{"formula": "electron-attachment-induced dissociation of gaseous HfBr into Br⁻ and a neutral hafnium atom", "xc": "ωB97M-V//ωB97X-D3(BJ)", "remark": "not checked against measurements; an atom's spin-orbit lowering may be too small", "minimum energy thermochemically required for the reaction at 0 K [eV]": 1.03}